DFT results

bilayer of H-MoSTe (S-Mo-Te from the bottom) midway between AbA BaB and AbA CbC stacking, atomic planes listed from the bottom, A/B/C for anions and a/b/c for cations / r²SCAN+rVV10 (remark: not checked against measurements; rough, as the gap is nearly or fully closed) / energy measured from that of the AbA BaB registry 24.51 meV per unit cell / interlayer separation measured between the facing planes of atoms 3.444 Å / ΔV (top vacuum − bottom vacuum) 2602.6 mV